Computed values

compound & space group & method & conduction-band conductivity mass m*$_{σ}$ based on HSE06 band energies [m₀] \\
\hline
TbZnSbO & P4/nmm & a thermal average over PBEsol's bands (fitted to HSE06's) & 1.046 \\